Simulation summary

With HISS, we obtain for gallium-site lithium paired with gallium-site magnesium in hexagonal GaN (total magnetization (μB): 1 for q = 0, 2 for q = -1, metastable minimum for q = -1) (remark: a lower electronic state was found; from an extrapolated curve; such barriers missed their lab check, and real ones can be far lower) a classical hole capture barrier at charge -1 from the configuration coordinate diagram of 1.44 eV. With B3LYP-D4/C-PCM with 12 explicit outer waters, we obtain for aqueous-phase [MoO3(C6H5O3)(H2O)]− (octahedral, singlet, ligand bound by 1 carbonyl O and 1 phenolic O; ligand, in any protonation state: maltolate) an average of the Mo–O(Ar) bond lengths of 2.185 Å, an average of the Mo–O(C=O) bond lengths of 2.234 Å, a d_avg(Mo=O) of 1.745 Å, a d_avg(Mo–OH₂) of 2.358 Å, a number of H-bonds donated by the solute to the outer waters of 2 and a H-bond count with outer waters (solute as acceptor) of 7. With RPBE//rev-vdW-DF2, we obtain for the elementary step N2H4* → NH2NH* + H* on the Rh(111) surface precovered by 2.5 Me-amd nm⁻² (1.57 nm² cell, Me-amd: N,N'-dimethylacetamidinate) an activation energy from the adsorbed reactant of 0.96 eV and a transition-state energy relative to the separately adsorbed products of 1.05 eV. Calculations on an O atom (bonded to 1 In and 3 Ga; 3.84 Å from the defect) at an O vacancy (charge +2; the missing O was bonded to 4 In; nearest metals In at 2.1 Å, In at 2.2 Å, In at 2.2 Å, In at 2.2 Å and Ga at 3.4 Å) in amorphous In-Ga mixed oxide with a molar In-to-Ga ratio of 1:1 with r2SCAN meta-GGA (remark: such values missed their lab check; a learned potential made the glass) yield an electric quadrupole coupling constant C_Q of the O-17 nucleus of -2.42 MHz and an asymmetry parameter η of the electric field gradient tensor of 0.86. With rev-vdW-DF2 on r²SCAN+rVV10 geometries, we obtain for one Ar atom in glassy Zr2Al2O7 (lowest-energy solute site in one amorphous cell, centred 1.58 Å from the nearest atom of the solute-free host, minimum solute–host separation r(Ar–O) = 2.54 Å) (remark: not checked against measurements; a learned potential made the glass; bonds of the glass change) a ΔE_sol (free gas → dissolved state, negative if exothermic) of 2.49 eV. With r²SCAN-D4/SMD//B3LYP-D4, we obtain for the aqueous-phase reaction of F⁻ with SiH2(SiH3)-SiH3 (Si cluster model) that breaks the Si-Si bond (no further explicit waters, etchant at 1 mol/L, associative path) (remark: this method missed its lab check; with so few waters the separated reactants lie too high, so the etchant seems too reactive) a ΔG(separated reactants → intermediate adduct) at 25 °C of -31.9 kJ/mol and a Gibbs free energy of the product complex relative to the separated reactants at 25 °C of 15.7 kJ/mol. Calculations on RuCp2 adsorbed on hydroxylated tetragonal SrTiO3(001), SrO-ended, with 3.3 OH that bridge two Sr and 3.3 lattice OH per nm² (coverage 0.83 per nm², intact) with r²SCAN+rVV10 (remark: the real surface's reconstruction is left out; the surface is metastable, as it has a lower form) yield a surface deformation energy of 0.05 eV, a deformation energy of the adsorbate of 0.04 eV, an interaction energy between the distorted adsorbate and distorted surface of -0.91 eV and an E_ads,nl (nonlocal dispersion part of the adsorption energy) of -0.49 eV. With vdW-DF2, we obtain for O3 on clean ZrN(100) (molecular adsorption, coverage 0.73 nm⁻²) (remark: the same calculation in r2SCAN+rVV10 missed its lab check; at best metastable, as a reacted form is lower in r2SCAN+rVV10) an adsorption energy, defined as E(adsorbate/surface) − E(surface) − E(free adsorbate) of -5.69 eV. Calculations on the aqueous-phase reaction of F⁻/NH4⁺ with the low-k OSG model cluster Si(CH3)2(OH)–OSiH3 that breaks the Si–O bond (microsolvated by 3 additional H2O, c(preassociated etchant) = 1 mol/L, associative path) with PBE0-D3(BJ)/SMD//B3LYP-D4 (remark: this method missed its lab check) yield a Gibbs free energy of the reactant complex relative to the separated reactants at 25 °C of 15.7 kJ/mol, a Gibbs free energy of the first transition state (Si-F bond formation) relative to the separated reactants at 25 °C of 68.8 kJ/mol, a ΔG(separated reactants → intermediate adduct) at 25 °C of 61.9 kJ/mol, a ΔG‡(TS2) with respect to the separated reactants for Si–O bond scission at 25 °C of 75.7 kJ/mol and a Gibbs free energy of the product complex relative to the separated reactants at 25 °C of 28.9 kJ/mol. With r2SCAN meta-GGA, we obtain for oxygen-site fluorine paired with a hydrogen interstitial defect in ZrSiO4 in I4_1/amd (charge 0, C1 symmetry, local vibrational mode: the highest of 4, mainly a stretch of Si-H) a 1D anharmonic fundamental frequency along this mode of 2285 cm-1, an anharmonic wavenumber of the first overtone of 4511 cm-1, an anharmonic fundamental wavenumber with deuterium substituted for hydrogen of 1655 cm-1, a ν(H)/ν(D) (anharmonic) of 1.381 and a percentage change in wavenumber from harmonic to anharmonic of -2.6 %. Calculations on polar orthorhombic (Pca21) HfO2 with Ce on 12.5% of the cation sites ((001) film at 0% biaxial strain, one quasi-random Hf28Ce4O64 cell, uniform polarization reversal through the tetragonal structure) with HSE06 on r²SCAN+rVV10 geometries yield a computed energy gap (at the transition state) of 4.06 eV. With RPBE, we obtain for GaSb in F-43m (in biaxial tension in (110), equal strains in the plane, free along its normal) an average biaxial true stress at 0.8% equibiaxial strain of 0.70 GPa, an average biaxial true stress at 2% equibiaxial strain of 1.71 GPa, an average biaxial true stress at 4% equibiaxial strain of 3.14 GPa, an average biaxial true stress at 6% equibiaxial strain of 4.31 GPa, an average biaxial true stress at 8% equibiaxial strain of 5.23 GPa and an average biaxial true stress at 10% equibiaxial strain of 5.88 GPa. With PBEsol at r²SCAN's lattice, we obtain for silicon-site gallium paired with an oxygen interstitial defect in 4H-SiC (4H, q = 0, Cs symmetry) an O-C bond distance at the defect site of 1.360 Å. Calculations on lanthanum-site silicon paired with interstitial oxygen in hexagonal La2O3 (charge 0, spin 1/2, about C1 symmetry, nucleus: O with 1 O at 2.20 Å and 5 La at 2.49 to 2.84 Å, with the most spin) with HSE06 hybrid DFT (remark: this charge is never the stable one) yield a local p-channel spin population (PAW-sphere projection) of 0.467 electrons. With RPBE on rescaled r²SCAN geometries, we obtain for P_i migration in Ni2Al3 in P-3m1 (in its equilibrium configuration P kicks out a host Al atom and occupies its site) (remark: not checked against measurements) an activation energy for migration in the (001) plane neglecting zero-point energy of 0.66 eV and an energy barrier to diffusion parallel to the (001) plane with zero-point vibrational energy from r2SCAN of 0.64 eV. With r2SCAN meta-GGA, we obtain for an O atom (bonded to 1 In and 2 Ga; 2.84 Å from the defect) at an O vacancy holding two H (charge 0; as two H on metals; the missing O was bonded to 1 In and 2 Ga; nearest metals Ga at 2.0 Å, In at 2.0 Å, Ga at 2.4 Å, Ga at 3.0 Å and Ga at 3.2 Å) in amorphous In-Ga mixed oxide with a molar In-to-Ga ratio of 1:5 (remark: not checked against measurements; a learned potential made the glass; with the core hole its sign may differ) an O 1s BE shift (initial state only) vs. mean O BE of the defect-free film of -0.07 eV and an initial-state chemical shift of the O 1s XPS binding energy from the same atom's defect-free value of -0.03 eV.